DFT results

We ran r2SCAN+rVV10 on the reaction Ga(C2H5)2* → GaC2H5* + H* + C2H4(g) (β-hydride elimination; the group's β H atom goes to a surface Ge atom that is three or more bonds from its site) at the two atoms of one dimer (Ge-Ga(C2H5)2 and Ge-H) on Ge(001)-(2×1) with no spectator adsorbates around the reaction site (2.56 nm² cell) (remark: not checked against measurements; the surface rearranged as it relaxed) and found that its activation barrier is 0.80 eV and its Ea,rev (from adsorbed products) is 0.63 eV.